Computed values

Task: estimate the r2SCAN+U result for CuF₈Ni₂Sr (Cmmm).
Answer: electric field gradient Vzz at Sr -7.29 ×10²¹ V/m², electric field gradient asymmetry η at the strontium nucleus 0.84, absolute value of the nuclear quadrupole coupling constant of strontium 53.8 MHz, maximum strontium nuclear quadrupole resonance (NQR) frequency 8.43 MHz, electric field gradient Vzz at Cu -26.8 ×10²¹ V/m² and electric field gradient asymmetry η at the copper nucleus 0.09